DFT results

crystal  case  method  remark  relative activation energy for vacancy hopping vs Ta (barrier difference less binding) [eV]
Ir_Ta substitutional defect in amorphous Ta₂N  averaged over sites  DFT-r2SCAN  not checked against measurements; a learned potential made the glass; other atoms move most in some hops; some hops don't start from their lowest state; some hops differ from the host atom's; only 2 sites gave a value; sites were chosen for an easy hop of the host's atom  -0.87
W_Ta substitutional defect in amorphous Ir₄₅Ta₅₅  averaged over sites  RPBE on r2SCAN geometries  the same calculation in r2SCAN missed its lab check; a learned potential made the glass; only 2 sites gave a value; sites were chosen for an easy hop of the host's atom  0.99
Mg_Ta substitutional defect in amorphous Cu₅₀Ta₅₀  averaged over sites  DFT-r2SCAN  this method missed its lab check; a learned potential made the glass; only 1 site gave a value; sites were chosen for an easy hop of the host's atom  -1.21
Ge_Ta substitutional defect in amorphous Ru₅₀Ta₅₀  averaged over sites  RPBE on r2SCAN geometries  the same calculation in r2SCAN missed its lab check; a learned potential made the glass; only 1 site gave a value; sites were chosen for an easy hop of the host's atom  -1.23